Computed values

[SCAN+rVV10] IrAsTe [Pmn21], +2% biaxial strain in the (100) plane: energy relative to the unstrained cell = 14.85 meV/atom, mean in-plane stress, positive in tension = 5.637 GPa
[vdW-DF-C09] rhombohedral BaTiO3, +3% biaxial (10-10) strain at constant perpendicular cell length: energy relative to the unstrained cell = 20.44 meV/atom, mean in-plane stress, positive in tension = 7.742 GPa
[non-SCC DFTB (tight binding)] Si5C3 [I-42m, No. 121], +3% strain along [001], no Poisson relaxation: energy relative to the unstrained cell = 6.391 meV/atom, uniaxial stress, positive in tension = 4.439 GPa
[r²SCAN] ordered AlP0.5As0.5 [Pmc2_1, No. 26], +1.5% strain along [100], no Poisson relaxation: energy relative to the unstrained cell = 2.276 meV/atom, uniaxial stress, positive in tension = 2.229 GPa
[MACE-MPA-0 (machine-learned potential)] Ba3OS2 [P-3m1, No. 164], uniaxial [1-100] strain of +0.8%: energy relative to the unstrained cell = 0.221 meV/atom, uniaxial stress, positive in tension = 0.298 GPa
[r²SCAN+D3(BJ)] α-quartz SiO2 [P3_221, No. 154], [1-100]–[0001] shear strain: +2.25%: energy relative to the unstrained cell = 1.218 meV/atom, shear stress = 1.399 GPa
[SOGGA] ScZrRuPt [F-43m], +2% biaxial strain in the (001) plane (remark: doubtful): energy relative to the unstrained cell = 0.251 meV/atom
[MACE-MPA-0 (machine-learned potential)] HfAl2Mn3 [P4/mmm], +3.6% shear strain between [100] and [001]: energy relative to the unstrained cell = 5.308 meV/atom, shear stress = 3.308 GPa
[r²SCAN+rVV10] V2S5 [P2_1/m, No. 11], +0.5% equibiaxial strain in (001): energy relative to the unstrained cell = 0.325 meV/atom, mean in-plane stress, positive in tension = 0.519 GPa
[PET-OMat-S+D3(BJ) (machine-learned potential)] MgTe [R-3m], +1% uniaxial strain along [11-20]: energy relative to the unstrained cell = 0.281 meV/atom, uniaxial stress, positive in tension = 0.268 GPa
[SevenNet-0 (machine-learned potential)] Co4N [Pm-3m], +3% biaxial strain in the (111) plane, other dimensions held: energy relative to the unstrained cell = 28.10 meV/atom, mean in-plane stress, positive in tension = 13.29 GPa
[Tersoff (force field)] GaN, [0001]–[1-100] shear strain: +3%: energy relative to the unstrained cell = 2.624 meV/atom, shear stress = 2.474 GPa
[GGA-PBEsol] ordered Sn0.25Si0.75 [R-3m, No. 166], +3% equibiaxial strain in (0001): energy relative to the unstrained cell = 20.51 meV/atom, mean in-plane stress, positive in tension = 4.439 GPa
[GGA-PBEsol] HgZn5S4Te2 [R3, No. 146], [11-20]–[0001] shear strain: +3%: energy relative to the unstrained cell = 1.378 meV/atom, shear stress = 0.642 GPa
[PET-MAD-S 1.6 (machine-learned potential)] CuPt4 [I4/m, No. 87], -1.6% equibiaxial strain in (001): energy relative to the unstrained cell = 5.389 meV/atom, mean in-plane stress, positive in tension = -3.997 GPa
[PBEsol+D3(BJ)] InGaPSb [Pmm2], +1.5% uniaxial strain along [100]: energy relative to the unstrained cell = 1.305 meV/atom, uniaxial stress, positive in tension = 1.118 GPa
[r²SCAN+D4] SrZnO2 [R-3m, No. 166], -2% equibiaxial strain in (10-10): energy relative to the unstrained cell = 6.651 meV/atom, mean in-plane stress, positive in tension = -2.853 GPa
[r²SCAN] HgGa2S2Se2 [C2, No. 5], [100]–[010] shear strain: +4.5%: energy relative to the unstrained cell = 4.774 meV/atom, shear stress = 1.385 GPa
[GGA-PBEsol] ordered Mg0.75Zn0.25O [P3m1, No. 156], +1.5% biaxial (0001) strain at constant perpendicular cell length: energy relative to the unstrained cell = 4.607 meV/atom, mean in-plane stress, positive in tension = 4.315 GPa
[r²SCAN] NaLiAu2F8 [C2/m], +3.6% biaxial strain in the (001) plane, other dimensions held: energy relative to the unstrained cell = 9.276 meV/atom, mean in-plane stress, positive in tension = 2.608 GPa
[DFT-LDA] AlBN2 [Cm], -0.5% biaxial strain in the (010) plane: energy relative to the unstrained cell = 0.620 meV/atom, mean in-plane stress, positive in tension = -2.380 GPa
[PET-MAD-S 1.6 (machine-learned potential)] rutile MgF2 [P42/mnm], +3% shear strain between [001] and [110]: energy relative to the unstrained cell = 1.806 meV/atom, shear stress = 1.777 GPa
[mBEEF] B5N3PAs [Imm2, No. 44], +4.5% biaxial (100) strain at constant perpendicular cell length: energy relative to the unstrained cell = 61.46 meV/atom, mean in-plane stress, positive in tension = 24.51 GPa
[GGA-PBEsol] rocksalt ZnO, uniaxial [001] strain of +1.5%: energy relative to the unstrained cell = 0.717 meV/atom, uniaxial stress, positive in tension = 2.017 GPa